DFT results

MACE-MPA-0 (machine-learned potential) gives half-Heusler SnPtMn a bulk elastic modulus of 103 GPa.
DFT-r2SCAN gives Ni2Au3Ca [P6/mmm] a cell volume per atom of 17.8 Å^3/atom.
TM gives Zn2Cr4CAs [P-3m1] a calculated band gap of 0.00 eV.
DFT-r2SCAN predicts that MnRuLaSi2 [F222] has a net spin moment of 0.62 μ_B/atom.
r2SCAN+D3(BJ) predicts that A7 phosphorus (under uniaxial strain of +1% in the [1-100] direction, other dimensions fixed) has a D(E) averaged from about 0.2 eV below to about 0.2 eV above EF of 0.134 states/eV per atom, a ΔE vs. the undeformed cell of 0.765 meV atom⁻¹ and an axial stress under uniaxial loading (tensile positive) of 1.803 GPa.
DFT-PBEsol predicts that V2Mo3 [R-3m] has a ΔHf of -0.13 eV per atom.
PET-OMat-S (machine-learned potential) gives EuNiSn3 [I4mm] a stiffness matrix element C44 of 10.36 GPa, a Poisson's ratio νH in the Hill approximation of 0.366, an isotropic aggregate VP of 3.332 km/s, a shear sound speed (polycrystalline) of 1.533 km/s and a ΘD (elastic) of 177.2 K.
TASK predicts that Sb2Ga2Se3Te3 [P2/m] ([010], [100] shear strain component = +3.6%) has a D(E) averaged from about 0.2 eV below to about 0.2 eV above EF of 0.311 states/eV per atom.
DFT-r2SCAN gives Zn2Au2Sr [P4/nmm] a calculated band gap of 0.00 eV.
DFT-PBEsol gives Sn3Ge2SiN8 [R3m] (+0.5% uniaxial deformation along [1-100]) a CBM effective mass of 0.20 mₑ.
DFT-PBEsol gives Ta3HfSi2C6 [P3m1] a cell volume per atom of 13.0 Å^3/atom.
PET-MAD-S 1.6+D3(BJ) (machine-learned potential) gives SbO2IF8 [P21/c] (at 6 GPa) (remark: without LO-TO splitting) a highest-frequency Γ mode without LO–TO splitting of 861 cm^-1.
PET-MAD-S 1.6 (machine-learned potential) gives SnRaLiNaS4 [I-4] a frequency of the lowest Γ-point optical mode (negative values denote imaginary frequencies) of 65.38 cm^-1.
DFT-HSE06 predicts that SbGaO2Se [P4mm] (under biaxial strain of +0.75% in the (001) plane) has an energy at which optical absorption first reaches 10 per micrometre of 2.999 eV, a reflectivity at 589 nm of 24.32 %, a 589 nm refractive index of 2.946, a k at 589 nm of 0.000, a 193 nm refractive index of 1.991 and a k at 193 nm of 1.915.
WC predicts that Pt6HfCr [P4/mmm] has a net spin moment of 0.37 μ_B/atom.
DFT-HSE06 predicts that KFr3Br4 [Cmmm] (-1.5% uniaxial deformation along [010]) has a CBM effective mass of 0.35 mₑ.